First-principles data

SrZnPF (space group P4/nmm); HSE06; smallest HSE06 direct gap between the first and second conduction bands near the band edge (up to 5 eV) 0.57 eV
cryolite-type Na<sub>3</sub>CrF<sub>6</sub>; r2SCAN+U; bulk modulus B 54 GPa